First-principles data

## rhombohedral CaCl6Pd (R-3)
PW91 results
formation energy: -1.13 eV/atom

## rhombohedral Co6LiO8Y (R3)
PBE+U results
formation energy: -1.61 eV/atom

## YAsSe2Te2 (P-6m2)
vdW-DF results
remark: doubtful: it includes the strain energy of another functional's geometry
formation energy: -0.53 eV/atom

## Pd4GeSn (P-6m2)
vdW-DF-C09 results
remark: doubtful: it includes the strain energy of another functional's geometry
formation energy: -0.42 eV/atom

## Hf3ZrN4 (Pm-3m)
GGA-PBEsol results
formation energy: -1.89 eV/atom

## SrReO3 (P63mc)
MACE-MPA-0 (machine-learned potential) results
remark: doubtful: it relaxed to a cell whose proportions differ from the given one's by over 8%
formation energy: -2.06 eV/atom

## trigonal C2N2Nb3Zr (P-3m1), ordered, space group P-3m1, 25% unlike pairs
SevenNet-l3i5 (machine-learned potential) results
formation energy: -0.92 eV/atom

## orthorhombic C3HfTaW (Imm2)
LDA results
remark: doubtful: it includes the strain energy of another functional's geometry
formation energy: -0.56 eV/atom

## monoclinic AlGaIn2O6 (Cm)
GGA-PBE results
remark: doubtful: it includes the strain energy of another functional's geometry
formation energy: -1.81 eV/atom

## L12 TiZn3 (Pm-3m)
optB88-vdW results
formation energy: -0.22 eV/atom

## monoclinic HfN4Si2 (Pm)
PET-MAD-S 1.6 (machine-learned potential) results
formation energy: -1.25 eV/atom

## spinel CdGa2O4 (Fd-3m)
LDA results
remark: doubtful: it includes the strain energy of another functional's geometry
formation energy: -1.88 eV/atom
experiment: formation enthalpy = -324.1 kcal/mol (298 K)

## monoclinic GeS5Se3Sn3 (Pm)
PBE+D3(BJ) results
formation energy: -0.39 eV/atom

## orthorhombic AsFe7P6 (Cmc21)
GGA-PBE results
formation energy: -0.51 eV/atom

## ZnMgO2 (P4/nmm)
MACE-MPA-0 (machine-learned potential) results
formation energy: -1.98 eV/atom

## cubic CoMnS (F-43m)
revTPSS results
formation energy: -0.03 eV/atom

## tetragonal Hg5SeTe4 (I-4)
GGA-PBEsol results
formation energy: -0.15 eV/atom

## monoclinic Al3As2Sb (Cm)
r²SCAN results
formation energy: -0.47 eV/atom

## monoclinic GaN4Sc3 (C2/m)
r²SCAN results
formation energy: -1.67 eV/atom

## AlB2N2P (P3m1)
LDA results
formation energy: -0.85 eV/atom

## cubic Cu3NbO4 (P-43m)
GGA-PBEsol results
formation energy: -0.94 eV/atom

## GaAl4As5 (Cm)
GGA-PBEsol results
formation energy: -0.41 eV/atom

## tetragonal Al3RhRu5Ti3 (P4mm)
GGA-PBE results
formation energy: -0.78 eV/atom

## MoNbN2 (P4/mmm)
PET-OMat-S (machine-learned potential) results
formation energy: -0.51 eV/atom